{"compound": "SnSi4C5", "space_group": "R3m", "system": "+4.5% shear strain between [1-100] and [0001]", "method": "PBE", "mean distance to the nearest neighbour [Å]": 1.910, "shortest distance from Sn to its first shell of neighbours [Å]": 2.054, "longest distance from Sn to its first shell of neighbours [Å]": 2.218}
{"compound": "SnSTe", "system": "sheet", "method": "PBEsol", "mean distance to the nearest neighbour [Å]": 2.786, "height between the outermost atoms [Å]": 3.991, "lattice constant a [Å]": 3.576, "mean distance from the Sn site to its 6 nearest neighbours [Å]": 2.890}
{"compound": "Bi₂SSeTe", "system": "2D slab", "method": "PBE", "mean distance to the nearest neighbour [Å]": 2.917, "height between the outermost atoms [Å]": 7.179, "lattice constant a [Å]": 4.231, "mean distance from the Bi site to its first shell of neighbours [Å]": 2.974}
{"compound": "HfSn₃S₈", "space_group": "No. 166", "system": "uniaxially strained by -1.5% along [1-100], zero transverse strain", "method": "PBE", "mean distance to the nearest neighbour [Å]": 2.578, "shortest distance from Hf to its first shell of neighbours [Å]": 2.573, "longest distance from Hf to its first shell of neighbours [Å]": 2.575}
{"compound": "CsKSn₂Cl₆", "space_group": "No. 123", "system": "fixed CsRbSn₂Cl₆ cell", "method": "PBEsol", "mean distance to the nearest neighbour [Å]": 2.966, "mean distance from the K site to its 12 nearest neighbours [Å]": 3.849}
{"compound": "ordered Hg₀.₅Cd₀.₅S", "space_group": "No. 186", "system": "shear strain of +0.75% between the [0001] and [11-20] directions", "method": "PBEsol", "mean distance to the nearest neighbour [Å]": 2.534, "shortest distance from S to its first shell of neighbours [Å]": 2.528, "longest distance from S to its first shell of neighbours [Å]": 2.549}
{"compound": "Zr2Ti2CN3", "space_group": "R-3m", "system": "+1.5% biaxial strain in the (0001) plane, other dimensions held", "method": "r2SCAN", "mean distance to the nearest neighbour [Å]": 2.235, "shortest distance from C to its first shell of neighbours [Å]": 2.190, "longest distance from C to its first shell of neighbours [Å]": 2.190}
{"compound": "SnSSe", "system": "sheet, on the lattice of WSSe", "method": "PBEsol", "mean distance to the nearest neighbour [Å]": 2.627, "height between the outermost atoms [Å]": 3.864, "mean distance from the Sn site to its 6 nearest neighbours [Å]": 2.681}
{"compound": "BiSbS₃", "system": "2D slab", "method": "PBEsol", "mean distance to the nearest neighbour [Å]": 2.722, "height between the outermost atoms [Å]": 6.536, "lattice constant a [Å]": 3.921, "mean distance from the S site to its first shell of neighbours [Å]": 2.797}
{"compound": "Sb₂Al₂P₃As", "space_group": "No. 38", "system": "fixed Ga₂Al₂P₃As cell", "method": "PBE", "mean distance to the nearest neighbour [Å]": 2.385, "mean distance from the Sb site to its 4 nearest neighbours [Å]": 2.621}
{"compound": "Sc2PbZrO6", "space_group": "Pmn21", "system": "+4.5% uniaxial strain along [100], other dimensions held", "method": "PBE", "mean distance to the nearest neighbour [Å]": 2.142, "shortest distance from O to its first shell of neighbours [Å]": 2.053, "longest distance from O to its first shell of neighbours [Å]": 2.390}
{"compound": "Cd₂Pb₂S₃Se", "space_group": "No. 156", "system": "fixed Cd₂Hg₂S₃Se cell", "method": "PBEsol", "mean distance to the nearest neighbour [Å]": 2.560, "mean distance from the Pb site to its 4 nearest neighbours [Å]": 2.735}